Pd6AuIn8 (space group R-3), (0001) surface, 11.0 Å film by DFT-HSE06 (remark: doubtful) → density of states within about 0.2 eV of the Fermi level 0.292 states/eV per atom
CsHO (space group Pnma), (100) surface, 6.6 Å film by DFT-HSE06 → calculated band gap 3.78 eV
Zr5NbC6 (space group C2/m) by DFT-PBEsol → formation energy -0.90 eV per atom
BiSbIn6S12 (space group #6) by PET-OMAD-S (machine-learned potential) → volume 22.8 Å³ per atom
sodium niobium fluoride (Na2NbF6) (space group #136), substitutional tin impurity at the niobium site, 1 out of 4 by DFT-r2SCAN → lattice constant a 5.016 Å, lattice constant c 10.19 Å, mean distance from the doped site to its 6 nearest neighbours 1.976 Å, change in volume per atom 0.024 %
titanium tin sulfide (TiSnS4) (space group #14) by PET-OMAD-S (machine-learned potential) → lowest optical phonon at the zone centre (negative if imaginary) 57.64 cm⁻¹
In5N2As2Sb (space group Cm) by DFT-r2SCAN → lattice constant a 13.38 Å, lattice constant b 4.041 Å, lattice constant c 10.00 Å, density 6.209 g/cm³, mean distance to the nearest neighbour 2.379 Å, β of the conventional cell 120.2 °
scandium thallium bismuth sulfide (ScTl2BiS4) (space group #10), neutral sulfur-on-bismuth antisite, 32-atom simulation cell by DFT-HSE06 → calculated widest gap near the Fermi level 0.839 eV, calculated gap between filled and empty levels 0.000 eV